Simulation summary

compound	symmetry	system	theory	remark	result
1T-TiSe2	P-3m1	-3.6% biaxial strain in the (0001) plane, other dimensions held	r2SCAN+rVV10	without LO-TO splitting	highest-frequency Γ mode without LO–TO splitting 330 cm^-1
WSSe	-	two-dimensional crystal	DFT-PBEsol	doubtful	IP 5.82 eV
Nb4VCr2N7	C2/m	-	MACE-MPA-0 (machine-learned potential)	-	formation energy from the elements -0.79 eV atom⁻¹
Fe2GaP	P2_1	+4.5% equibiaxial strain in (001)	DFT (LDA)	-	density of states N(E) averaged over approximately E_F ± 0.2 eV 0.697 states/eV per atom; spin polarisation in the vicinity of the Fermi level -67.47 %; maximum local spin moment 1.177 μ_B